Calculated properties

WC gives CdInPSe [R3m, #160] a hole mass (harmonic mean over directions) of 0.087 m_e.

optB86b-vdW gives LuOsSi$_{3}$ [I4mm, #107] (constrained to the LaOsSi$_{3}$ lattice) a density of states within about 0.2 eV of the Fermi level of 0.366 states/eV per atom.